DFT results

HF* dissociation into F* and H* on CO-covered Ru(0001) (CO coverage 3.9 nm⁻²), slab area 1.02 × 10⁻¹⁴ cm² per cell | harmonic transition-state theory on optB88-vdW//rev-vdW-DF2 (remark: the same calculation in rev-vdW-DF2 missed its lab check on clean surfaces' barriers) | log10 of the rate constant of the forward reaction in s⁻¹ at 200 °C 8.9 | log10 of the rate constant of the forward reaction in s⁻¹ at 300 °C 9.6 | log10 of the rate constant of the forward reaction in s⁻¹ at 400 °C 10.1 | common logarithm of the rate constant of the back reaction in s⁻¹ per site, at 300 °C and unit coverages 3.5
the reaction SiCl2I* → SiClI* + Cl* on Si-terminated tetragonal WSi2(112) | harmonic transition-state theory on RPBE//rev-vdW-DF2 (remark: the saddle has no imaginary mode on a rigid slab) | log10 of the rate constant of the forward reaction in s⁻¹ at 200 °C 8.1 | log10 of the rate constant of the forward reaction in s⁻¹ at 300 °C 8.8 | log10 of the rate constant of the forward reaction in s⁻¹ at 400 °C 9.4 | common logarithm of the rate constant of the back reaction in s⁻¹ per site, at 300 °C and unit coverages 6.3
CH2CC* → CHCC* + H* on Mo(111) | harmonic transition-state theory on RPBE//rev-vdW-DF2 | log10 of the rate constant of the forward reaction in s⁻¹ at 200 °C 6.0 | log10 of the rate constant of the forward reaction in s⁻¹ at 300 °C 7.2 | log10 of the rate constant of the forward reaction in s⁻¹ at 400 °C 8.1 | common logarithm of the rate constant of the back reaction in s⁻¹ per site, at 300 °C and unit coverages 6.2
splitting of surface-bound MoNI into surface-bound MoI and one nitrogen adatom on the (001) face of beta-Mo2N terminated by molybdenum and nitrogen | harmonic transition-state theory on RPBE//rev-vdW-DF2 (remark: the barrier may be far too high, as the path may not begin at the reactant's lowest pose) | log10 of the rate constant of the forward reaction in s⁻¹ at 200 °C -3.4 | log10 of the rate constant of the forward reaction in s⁻¹ at 300 °C -0.6 | log10 of the rate constant of the forward reaction in s⁻¹ at 400 °C 1.4 | common logarithm of the rate constant of the back reaction in s⁻¹ per site, at 300 °C and unit coverages 6.4
AlH2(CH3)(ads) → AlH2(ads) + CH3(ads) on mixed-terminated (Al/Ir) IrAl(110) | harmonic transition-state theory on optB88-vdW//rev-vdW-DF2 (remark: the same calculation in rev-vdW-DF2 missed its lab check on barriers; a bond is so stretched that an adsorbate may be little more than its pieces; the barrier may be far too high, as the path may not begin at the reactant's lowest pose) | log10 of the rate constant of the forward reaction in s⁻¹ at 200 °C -2.2 | log10 of the rate constant of the forward reaction in s⁻¹ at 300 °C 0.2 | log10 of the rate constant of the forward reaction in s⁻¹ at 400 °C 1.9 | common logarithm of the rate constant of the back reaction in s⁻¹ per site, at 300 °C and unit coverages 6.2
dissociation of adsorbed C2 into 2 C adatoms on Al-terminated Al3Ti(110) | harmonic transition-state theory on optB88-vdW//rev-vdW-DF2 (remark: the same calculation in rev-vdW-DF2 missed its lab check on barriers; the saddle has no imaginary mode on a rigid slab) | log10 of the rate constant of the forward reaction in s⁻¹ at 200 °C -0.5 | log10 of the rate constant of the forward reaction in s⁻¹ at 300 °C 1.8 | log10 of the rate constant of the forward reaction in s⁻¹ at 400 °C 3.4 | common logarithm of the rate constant of the back reaction in s⁻¹ per site, at 300 °C and unit coverages 7.4
the reaction SiCl2CH3* → CH3* + SiCl2* on Si-terminated NiSi2(111) | harmonic transition-state theory on RPBE//rev-vdW-DF2 | log10 of the rate constant of the forward reaction in s⁻¹ at 200 °C -7.5 | log10 of the rate constant of the forward reaction in s⁻¹ at 300 °C -4.0 | log10 of the rate constant of the forward reaction in s⁻¹ at 400 °C -1.5 | common logarithm of the rate constant of the back reaction in s⁻¹ per site, at 300 °C and unit coverages -2.6
the reaction Mo(PF3)5* → Mo(PF3)4* + PF3* on Si-terminated tetragonal MoSi2(112) | harmonic transition-state theory on RPBE//rev-vdW-DF2 | log10 of the rate constant of the forward reaction in s⁻¹ at 200 °C 3.0 | log10 of the rate constant of the forward reaction in s⁻¹ at 300 °C 4.9 | log10 of the rate constant of the forward reaction in s⁻¹ at 400 °C 6.3
the reaction Ir(MeCp)(chd)* → Ir(cyclo[C(CH2)CHCHCHCH])(chd)* + H* on Ir(111) precovered with 5.0 O per nm², 1.61 nm² cell, chd: 1,3-cyclohexadiene | harmonic transition-state theory on RPBE//rev-vdW-DF2 (remark: may be too fast, as any rise to the separated fragments isn't counted; the reactant is unbound in this method, so this means little) | log10 of the rate constant of the forward reaction in s⁻¹ at 200 °C 4.2 | log10 of the rate constant of the forward reaction in s⁻¹ at 300 °C 5.7 | log10 of the rate constant of the forward reaction in s⁻¹ at 400 °C 6.8
the reaction SiCl2F* → SiCl2* + F* on Si-terminated CoSi2(111) | harmonic transition-state theory on RPBE//rev-vdW-DF2 | log10 of the rate constant of the forward reaction in s⁻¹ at 200 °C 6.7 | log10 of the rate constant of the forward reaction in s⁻¹ at 300 °C 7.7 | log10 of the rate constant of the forward reaction in s⁻¹ at 400 °C 8.5 | common logarithm of the rate constant of the back reaction in s⁻¹ per site, at 300 °C and unit coverages 9.9
splitting of surface-bound BN into adsorbed boron and nitrogen atoms on Rh(111) | harmonic transition-state theory on rev-vdW-DF2 (remark: this method missed its lab check on barriers) | log10 of the rate constant of the forward reaction in s⁻¹ at 200 °C 0.8 | log10 of the rate constant of the forward reaction in s⁻¹ at 300 °C 2.9 | log10 of the rate constant of the forward reaction in s⁻¹ at 400 °C 4.4 | common logarithm of the rate constant of the back reaction in s⁻¹ per site, at 300 °C and unit coverages 1.1
the reaction COH* → CO* + H* on Co(0001) | harmonic transition-state theory on optB88-vdW//rev-vdW-DF2 (remark: the same calculation in rev-vdW-DF2 missed its lab check on barriers) | log10 of the rate constant of the forward reaction in s⁻¹ at 200 °C 3.4 | log10 of the rate constant of the forward reaction in s⁻¹ at 300 °C 5.1 | log10 of the rate constant of the forward reaction in s⁻¹ at 400 °C 6.2 | common logarithm of the rate constant of the back reaction in s⁻¹ per site, at 300 °C and unit coverages -3.7